Computed values

Formula  Space group  System  Functional  V/N [Å3/atom]
K$_2$PtSe$_2$  No. 71  -  PET-MAD-S 1.6+D3(BJ) (machine-learned potential)  26
CaSnS2  P4/nmm  started as Pmn21  PET-OMat-S (machine-learned potential)  24
Sc$_2$PdAg  No. 225  -  DFT (LDA)  18
GeSi$_{10}$C  No. 156  -1% (0001) biaxial strain  DFT-PBEsol  18
Au$_2$In$_2$Sb  No. 164  -3% axial strain in the [11$\bar{2}$0] direction  DFT-HSE06  24
CdPb$_4$S$_5$  No. 71  -  PET-OMAD-S (machine-learned potential)  24
Pb3SnO  Pm-3m  -  MACE-MPA-0 (machine-learned potential)  26
Y$_6$AlGaSe$_4$  No. 12  +1.5% (001) biaxial strain  SCAN+rVV10  25